compound & system & functional & remark & result \\
\hline
aqueous-phase conversion of [In(H2O)6]³⁺ to [In(C6H12NO4)(H2O)3]²⁺ by uptake of C6H12NO4⁻ and loss of 3 H2O & ligand, in any protonation state: bicinate & ωB97M-V/SMD//B3LYP-D4 with no outer waters & this method missed its lab check; the method's mean absolute error on like measurements is 8.1 log units & binding constant expressed as log10 K at 25 °C 22.5; ΔG°_rxn(25 °C) -128.6 kJ mol⁻¹ \\
reaction of [Pd(H2O)4]²⁺ with C2H4NO2⁻ in water to give [Pd(C2H4NO2)(H2O)2]⁺ and 2 H2O & ligand, in any protonation state: glycinate & DLPNO-CCSD(T)/CBS//B3LYP-D4 plus ωB97M-V/SMD solvation with no outer waters & the same calculation in ωB97M-V/SMD missed its lab check; the method's mean absolute error on like measurements is 9.5 log units; a structure keeps a stray imaginary mode & binding constant expressed as log10 K at 25 °C 31.5 \\
displacement of 2 H2O from aqueous [Cr(H2O)6]³⁺ by one C4H4O6²⁻ ion to form [Cr(C4H4O6)(H2O)4]⁺ & ligand, in any protonation state: L-tartrate & PBE0-D3(BJ)/SMD//B3LYP-D4 with 12 explicit outer waters & the same calculation in ωB97M-V/SMD missed its lab check; the method's mean absolute error on like measurements is 2.2 log units & binding constant expressed as log10 K at 25 °C 10.4 \\
aqueous complexation reaction [Ga(H2O)6]³⁺ + C2F3O2⁻ = [Ga(C2F3O2)(H2O)5]²⁺ + H2O & ligand, in any protonation state: trifluoroacetate & r2SCAN-D4/SMD//B3LYP-D4 with no outer waters & the same calculation in ωB97M-V/SMD missed its lab check; the method's mean absolute error on like measurements is 8.8 log units & binding constant expressed as log10 K at 25 °C 6.7 \\
reaction [Al(HO2)2(H2O)4]⁺ + HO2⁻ ⇌ [Al(HO2)3(H2O)3] + H2O in water & ligand, in any protonation state: peroxide & ωB97M-V/SMD//B3LYP-D4 with no outer waters & this method missed its lab check; the method's mean absolute error on like measurements is 8.1 log units & binding constant expressed as log10 K at 25 °C 13.1; ΔG°_rxn(25 °C) -74.8 kJ mol⁻¹ \\
aqueous equilibrium [CdCl3(H2O)3]⁻ + Cl⁻ ⇌ [CdCl4]²⁻ + 3 H2O & - & r2SCAN-D4/SMD//B3LYP-D4 with no outer waters & the same calculation in ωB97M-V/SMD missed its lab check; the method's mean absolute error on like measurements is 8.8 log units & binding constant expressed as log10 K at 25 °C 9.5 \\
the aqueous equilibrium [Ce(H2O)8]³⁺ + C3H2O4²⁻ ⇌ [Ce(C3H2O4)(H2O)8]⁺ & ligand, in any protonation state: malonate & r2SCAN-D4/SMD//B3LYP-D4 with 12 explicit outer waters & the same calculation in ωB97M-V/SMD missed its lab check; the method's mean absolute error on like measurements is 1.9 log units; Ce's f orbital was held fixed, which can move it by several kJ/mol & binding constant expressed as log10 K at 25 °C 4.7 \\
solution-phase equilibrium C6H5O⁻ + [Zn(H2O)6]²⁺ ⇌ [Zn(C6H5O)(H2O)5]⁺ + H2O (solvent: water) & ligand, in any protonation state: phenolate & ωB97M-V/C-PCM//B3LYP-D4 with no outer waters & the same calculation in ωB97M-V/SMD missed its lab check & binding constant expressed as log10 K at 25 °C 11.6 \\
the aqueous equilibrium [In(H2O)6]³⁺ + C3H2O4²⁻ ⇌ [In(C3H2O4)(H2O)4]⁺ + 2 H2O & ligand, in any protonation state: malonate & LC-ωPBE-D3(BJ)/SMD//B3LYP-D4 with no outer waters & the same calculation in ωB97M-V/SMD missed its lab check; the method's mean absolute error on like measurements is 8.8 log units & binding constant expressed as log10 K at 25 °C 21.0 \\
reaction [ZnCl3(H2O)]⁻ + Cl⁻ ⇌ [ZnCl4]²⁻ + H2O in aqueous solution & - & r2SCAN-D4/SMD//B3LYP-D4 with no outer waters & the same calculation in ωB97M-V/SMD missed its lab check; the method's mean absolute error on like measurements is 8.8 log units & binding constant expressed as log10 K at 25 °C 5.2 \\
the aqueous equilibrium [MnF2(H2O)4]⁺ + F⁻ ⇌ [MnF3(H2O)3] + H2O & - & r2SCAN-D4/SMD//B3LYP-D4 with 12 explicit outer waters & the same calculation in ωB97M-V/SMD missed its lab check; the method's mean absolute error on like measurements is 1.9 log units & binding constant expressed as log10 K at 25 °C 1.7 \\
NH3 binding to [Ni(NH3)(H2O)5]²⁺ in water (giving [Ni(NH3)2(H2O)4]²⁺ + H2O) & - & ωB97M-V/SMD//B3LYP-D4 with 12 explicit outer waters & this method missed its lab check; the method's mean absolute error on like measurements is 1.8 log units & binding constant expressed as log10 K at 25 °C 5.1; ΔG°_rxn(25 °C) -29.1 kJ mol⁻¹ \\